First-principles data

We ran r2SCAN meta-GGA on a neutral O vacancy defect (next to 1 Ir) in barium iridium oxide (Ba₂IrO₄) in #139 (35-atom supercell, referenced to the pure elements) (remark: doubtful: two programs disagree under PBEsol) and found that its defect formation energy is 3.78 eV.
We ran HSE06 hybrid DFT on a neutral Mg-on-Pd antisite in Mg-Pd compound Mg₅Pd in #123 (24-atom supercell, Pd-rich conditions) (remark: doubtful: it includes the strain energy of another functional's geometry) and found that its defect formation energy is 2.59 eV.
We ran PET-OMAD-S (machine-learned potential) on a neutral In-on-Al antisite (site 1 of 3) in Sc6InAl5 in Immm (24-atom cell, from the pure elements) and found that its defect formation energy is 0.04 eV.
We ran r2SCAN meta-GGA on a neutral As vacancy defect (site 4 of 4) in In₄AlPAs₄ in #8 (30-atom supercell, referenced to the pure elements) (remark: doubtful) and found that its defect formation energy is 3.10 eV.
We ran GGA-PBEsol on a neutral Pt-on-Sn antisite in Sc-Ru-Pt-Sn compound ScRuPtSn in #119 (32-atom supercell, referenced to the pure elements) and found that its defect formation energy is 0.82 eV.
When a neutral K vacancy defect in potassium bromide (KBr₃) in #166 (32-atom supercell, Br-rich conditions) is calculated with r2SCAN+D4 (remark: doubtful: it includes the strain energy of another functional's geometry), the defect formation energy is 0.27 eV.
When a neutral Ti vacancy defect (next to 1 N and 2 O) in Ti₈N₄O in #115 (26-atom supercell, referenced to the pure elements) is calculated with GGA-PBEsol, the defect formation energy is 2.74 eV.
We ran GGA-PBEsol on a neutral Fe vacancy defect (9-fold site) in iron gallium boride (Fe₆Ga₂B) in #157 (27-atom supercell, referenced to the pure elements) and found that its defect formation energy is 1.25 eV.
We ran HSE06 hybrid DFT on a neutral Fe-on-Pd antisite (site 4 of 5) in NbFePd14 in P4/mmm (32-atom cell, from the pure elements) (remark: doubtful: it includes the strain energy of another functional's geometry) and found that its defect formation energy is -0.62 eV.
We ran DFT-LDA on a neutral Sc vacancy defect (next to 2 As and 4 Te) in Sc₄AsTe₄ in #12 (27-atom supercell, referenced to the pure elements) (remark: doubtful: it includes the strain energy of another functional's geometry) and found that its defect formation energy is 3.26 eV.
We ran SevenNet-l3i5+D3(BJ) (machine-learned potential) on a neutral Cs vacancy defect (site 2 of 3) in cesium rubidium telluride (Cs₃RbTe₂) in #115 (24-atom supercell, referenced to the pure elements) and found that its defect formation energy is 2.02 eV.
When a neutral Zr vacancy defect (next to 3 C) in Zr₃AlCN in #164 (36-atom supercell, referenced to the pure elements) is calculated with N12 (remark: doubtful: it includes the strain energy of another functional's geometry), the defect formation energy is 6.23 eV.